We ran ωB97X-D3(BJ) on the vapor-phase conversion of PtCl2(CO)2 into PtHBrCl2(CO)2 via HBr oxidative addition and found that its Br-H distance (broken bond, in the product) is 2.85 Å, its Br-H Mayer bond order (broken bond, in the product) is 0.00, its Pt-Br distance (new bond in the product) is 2.45 Å, its Pt-Br Mayer bond order (new bond in the product) is 0.75, its Pt-H distance (new bond in the product) is 1.53 Å and its Pt-H Mayer bond order (new bond in the product) is 0.82.